At the r2SCAN+U+rVV10 shifted to the HSE06 gap level, Rb2NiMnBr6 (Fm-3m) shows a refractive index at long wavelengths of 1.96, an electronic permittivity of 3.83, a refractive index at 589 nm of 2.05, an onset of direct absorption at 1 per μm of 3.08 eV, a calculated onset above band gap of 0.50 eV and an onset of direct absorption at 10 per μm of 3.16 eV.